Simulation summary

formula; symmetry; method; mean electron effective mass [m_e]
C₂ZnN₂S₂; P2₁/c; DFT (LDA); 0.88
NaKI₂Cl₄; P1̄; DFT-PBEsol; 0.92
ZnHgPb₂S₄; P3m1; GLLB-SC; 0.27
MgKRbH₄; I4mm; PBEsol+D3(BJ); 0.43